Within PET-OMat-S+D3(BJ) (machine-learned potential), Sn4GeS4Se6 (P3m1) is found to have a formation enthalpy of -0.38 eV per atom.
Within PBEsol, ditantalum pentoxide (Cmmm) (started as Cmmm) is found to have a formation enthalpy of -2.90 eV per atom. When Ta2O5 (phase not stated) is measured, the formation enthalpy is -2090 kJ/mol (298 K).